At the r2SCAN with HSE06 band edges level, a missing O atom in ordered Hf0.75Ti0.25O2 (space group No. 121) (site 8i at 0.21 0.21 0.16, in the growth that favours it most) shows a defect formation energy of the +2 charge state for EF at the valence band edge of -6.02 eV, a defect formation energy of the +1 charge state for EF at the valence band edge of -1.69 eV, a defect formation energy of the 0 charge state for EF at the valence band edge of 2.40 eV and a defect formation energy of the -1 charge state for EF at the valence band edge of 6.75 eV.